Formula; Symmetry; Case; Theory; Remark; Surface formation energy [J/m²]
B2CoFe2; #127; (101) face, 5.0 Å film; BEEF-vdW; doubtful: it includes the strain energy of another functional's geometry; 2.9
CsCuS; #63; (100) face, 10.5 Å film; WC; doubtful: it includes the strain energy of another functional's geometry; 0.2